Simulation summary

r2SCAN gives Sc2MnZn3 (P63/mmc) a ⟨q_Bader⟩(Sc) of 1.43 e, a ⟨q_Bader⟩(Mn) of -0.37 e and a ⟨q_Bader⟩(Zn) of -0.83 e. r2SCAN gives PaTcO5 (C2/c) a ⟨q_Bader⟩(Pa) of 3.03 e, a ⟨q_Bader⟩(Tc) of 2.43 e and a ⟨q_Bader⟩(O) of -1.09 e. r2SCAN predicts that Y2IrSi2 (C2/m) has a ⟨q_Bader⟩(Y) of 1.58 e, a ⟨q_Bader⟩(Ir) of -1.83 e and a ⟨q_Bader⟩(Si) of -0.66 e. r2SCAN predicts that Y3RhPd2 (Cmmm) has a ⟨q_Bader⟩(Y) of 1.64 e, a ⟨q_Bader⟩(Rh) of -1.78 e and a ⟨q_Bader⟩(Pd) of -1.57 e. r2SCAN+rVV10 gives K3NbS4 (Pnma) a ⟨q_Bader⟩(K) of 0.83 e, a ⟨q_Bader⟩(Nb) of 1.91 e and a ⟨q_Bader⟩(S) of -1.10 e. r2SCAN+rVV10 gives Sn3(BF4)F5 (P21/c) a ⟨q_Bader⟩(Sn) of 1.64 e, a ⟨q_Bader⟩(B) of 2.52 e and a ⟨q_Bader⟩(F) of -0.83 e. r2SCAN predicts that ErFe4B (P6/mmm) has a ⟨q_Bader⟩(Er) of 1.54 e, a ⟨q_Bader⟩(Fe) of -0.17 e and a ⟨q_Bader⟩(B) of -0.85 e. r2SCAN gives CaScPt2Ga4 (Amm2) a ⟨q_Bader⟩(Ca) of 1.37 e, a ⟨q_Bader⟩(Sc) of 1.62 e, a ⟨q_Bader⟩(Pt) of -1.63 e and a ⟨q_Bader⟩(Ga) of 0.07 e. r2SCAN+rVV10 predicts that Cs2Zn3SnAs4 (C222) has a ⟨q_Bader⟩(Cs) of 0.76 e, a ⟨q_Bader⟩(Zn) of 0.54 e, a ⟨q_Bader⟩(Sn) of 0.75 e and a ⟨q_Bader⟩(As) of -0.97 e. r2SCAN gives La2Pt15Ag2 (R-3m) a ⟨q_Bader⟩(La) of 1.81 e, a ⟨q_Bader⟩(Pt) of -0.28 e and a ⟨q_Bader⟩(Ag) of 0.28 e. r2SCAN gives Sr3CoON2 (P4/mmm) a ⟨q_Bader⟩(Sr) of 1.48 e, a ⟨q_Bader⟩(Co) of 0.41 e, a ⟨q_Bader⟩(O) of -1.53 e and a ⟨q_Bader⟩(N) of -1.66 e. r2SCAN+rVV10 gives Ba2UTe4 (Pbam) a ⟨q_Bader⟩(Ba) of 1.40 e, a ⟨q_Bader⟩(U) of 1.82 e and a ⟨q_Bader⟩(Te) of -1.16 e. r2SCAN gives WCrMn2Fe2Al2 (P-4m2) a ⟨q_Bader⟩(W) of -0.50 e, a ⟨q_Bader⟩(Cr) of 0.29 e, a ⟨q_Bader⟩(Mn) of -0.26 e, a ⟨q_Bader⟩(Fe) of -0.65 e and a ⟨q_Bader⟩(Al) of 1.01 e. r2SCAN predicts that Rb3TlOs2O8 (P-3m1) has a ⟨q_Bader⟩(Rb) of 0.88 e, a ⟨q_Bader⟩(Tl) of 0.84 e, a ⟨q_Bader⟩(Os) of 2.29 e and a ⟨q_Bader⟩(O) of -1.01 e. r2SCAN gives Ba2Ni2Sn2N (C2/m) a ⟨q_Bader⟩(Ba) of 1.28 e, a ⟨q_Bader⟩(Ni) of -0.26 e, a ⟨q_Bader⟩(Sn) of -0.35 e and a ⟨q_Bader⟩(N) of -1.33 e. r2SCAN predicts that Na5Mg2Tl4 (P2/m) has a ⟨q_Bader⟩(Na) of 0.74 e, a ⟨q_Bader⟩(Mg) of 1.22 e and a ⟨q_Bader⟩(Tl) of -1.53 e.